Within rev-vdW-DF2, SiHF2 adsorbed on the Ni/Si termination of NiSi(111) (remark: this method missed its lab check) is found to have a formation energy (against HF(g), SiH4(g) and H2(g)) of -3.28 eV.